Simulation summary

[r2SCAN+rVV10] Bi₂TlTe₃ (P3̄m1): volume per atom = 34 Å³ per atom
[DFT-r2SCAN] Mg2InGa4 (Imm2): volume per atom = 20 Å³ per atom